Simulation summary

- GeMgSr (Pnma, No. 62): r²SCAN with spin–orbit coupling spin splitting of the valence band 0.00 meV, valence-band spin-splitting strength αv 0.00 eV Å, spin-orbit-induced spin splitting in the conduction band 0.00 meV, CB spin-splitting coefficient α 0.00 eV Å
- C₁₁H₈BrN₃O (P1̄, No. 2): r²SCAN with spin–orbit coupling spin splitting of the valence band 0.00 meV, valence-band spin-splitting strength αv 0.00 eV Å, spin-orbit-induced spin splitting in the conduction band 0.00 meV, CB spin-splitting coefficient α 0.00 eV Å
- RbK2Au3Sb2 (R-3m): r²SCAN with spin–orbit coupling spin splitting of the valence band 0.00 meV, valence-band spin-splitting strength αv 0.00 eV Å, spin-orbit-induced spin splitting in the conduction band 0.00 meV, CB spin-splitting coefficient α 0.00 eV Å
- Rb6HgSe4 (P63mc): r²SCAN with spin–orbit coupling spin splitting of the valence band 16 meV, valence-band spin-splitting strength αv 0.18 eV Å, spin-orbit-induced spin splitting in the conduction band 0.00 meV
- C7H13BF3N (P21/m): r²SCAN with spin–orbit coupling spin splitting of the valence band 0.00 meV, valence-band spin-splitting strength αv 0.00 eV Å, spin-orbit-induced spin splitting in the conduction band 0.00 meV, CB spin-splitting coefficient α 0.00 eV Å
- K₃O₄Rh (P1̄, No. 2): r²SCAN with spin–orbit coupling spin splitting of the valence band 0.00 meV, valence-band spin-splitting strength αv 0.00 eV Å, spin-orbit-induced spin splitting in the conduction band 0.00 meV, CB spin-splitting coefficient α 0.00 eV Å
- C₆H₅BrN₂ (P2₁/c, No. 14): r²SCAN with spin–orbit coupling spin splitting of the valence band 0.00 meV, valence-band spin-splitting strength αv 0.00 eV Å, spin-orbit-induced spin splitting in the conduction band 0.00 meV, CB spin-splitting coefficient α 0.00 eV Å
- C2H10As2N2O4 (C2/c): r²SCAN with spin–orbit coupling spin splitting of the valence band 0.00 meV, valence-band spin-splitting strength αv 0.00 eV Å, spin-orbit-induced spin splitting in the conduction band 0.00 meV, CB spin-splitting coefficient α 0.00 eV Å
- AsBa₄BrS₂ (P2/m, No. 10): r²SCAN with spin–orbit coupling spin splitting of the valence band 0.00 meV, valence-band spin-splitting strength αv 0.00 eV Å, spin-orbit-induced spin splitting in the conduction band 0.00 meV, CB spin-splitting coefficient α 0.00 eV Å
- GeSb2Te4 (Pbam): r²SCAN with spin–orbit coupling spin splitting of the valence band 0.00 meV, valence-band spin-splitting strength αv 0.00 eV Å, spin-orbit-induced spin splitting in the conduction band 0.00 meV, CB spin-splitting coefficient α 0.00 eV Å
- RbAgZrSe2S (P21/m): r²SCAN with spin–orbit coupling spin splitting of the valence band 0.00 meV, valence-band spin-splitting strength αv 0.00 eV Å, spin-orbit-induced spin splitting in the conduction band 0.00 meV, CB spin-splitting coefficient α 0.00 eV Å
- As₄S₇Sn (P2₁/m, No. 11): r²SCAN with spin–orbit coupling spin splitting of the valence band 0.00 meV, valence-band spin-splitting strength αv 0.00 eV Å, spin-orbit-induced spin splitting in the conduction band 0.00 meV, CB spin-splitting coefficient α 0.00 eV Å
- C₁₂H₉ClN₄OS (P1̄, No. 2): r²SCAN with spin–orbit coupling spin splitting of the valence band 0.00 meV, valence-band spin-splitting strength αv 0.00 eV Å, spin-orbit-induced spin splitting in the conduction band 0.00 meV, CB spin-splitting coefficient α 0.00 eV Å
- Cl₆Cs₂IrTl (Fm3̄m, No. 225): r²SCAN with spin–orbit coupling spin splitting of the valence band 0.00 meV, valence-band spin-splitting strength αv 0.00 eV Å, spin-orbit-induced spin splitting in the conduction band 0.00 meV, CB spin-splitting coefficient α 0.00 eV Å
- CaScH5 (C2/c): r²SCAN with spin–orbit coupling spin splitting of the valence band 0.00 meV, valence-band spin-splitting strength αv 0.00 eV Å, spin-orbit-induced spin splitting in the conduction band 0.00 meV, CB spin-splitting coefficient α 0.00 eV Å
- C₁₁H₉FN₂O₃ (P1̄, No. 2): r²SCAN with spin–orbit coupling spin splitting of the valence band 0.00 meV, valence-band spin-splitting strength αv 0.00 eV Å, spin-orbit-induced spin splitting in the conduction band 0.00 meV, CB spin-splitting coefficient α 0.00 eV Å
- C6H15NO8 (P21): r²SCAN with spin–orbit coupling spin splitting of the valence band 1 meV, spin-orbit-induced spin splitting in the conduction band 0.00 meV
- CaO₅Ti₂ (Pmmn, No. 59): r²SCAN with spin–orbit coupling spin splitting of the valence band 0.00 meV, valence-band spin-splitting strength αv 0.00 eV Å, spin-orbit-induced spin splitting in the conduction band 0.00 meV, CB spin-splitting coefficient α 0.00 eV Å
- C13H18BrNO (P21): r²SCAN with spin–orbit coupling spin splitting of the valence band 2 meV, spin-orbit-induced spin splitting in the conduction band 0.00 meV
- Na₂O₃Zn₂ (P2₁/c, No. 14): r²SCAN with spin–orbit coupling spin splitting of the valence band 0.00 meV, valence-band spin-splitting strength αv 0.00 eV Å, spin-orbit-induced spin splitting in the conduction band 0.00 meV, CB spin-splitting coefficient α 0.00 eV Å
- Cd₂GaO₄Rb (I4̄2m, No. 121): r²SCAN with spin–orbit coupling spin splitting of the valence band 0.00 meV, spin-orbit-induced spin splitting in the conduction band 0.00 meV
- C₁₅H₁₃NO₅ (P1, No. 1): r²SCAN with spin–orbit coupling spin splitting of the valence band 0.00 meV, spin-orbit-induced spin splitting in the conduction band 0.00 meV
- C₁₅H₁₃FO₃S (P1̄, No. 2): r²SCAN with spin–orbit coupling spin splitting of the valence band 0.00 meV, valence-band spin-splitting strength αv 0.00 eV Å, spin-orbit-induced spin splitting in the conduction band 0.00 meV, CB spin-splitting coefficient α 0.00 eV Å
- ordered W₀.₇₅Mo₀.₂₅Se₀.₅S₁.₅ (P6̄m2, No. 187): r²SCAN with spin–orbit coupling spin splitting of the valence band 420 meV, spin-orbit-induced spin splitting in the conduction band 3 meV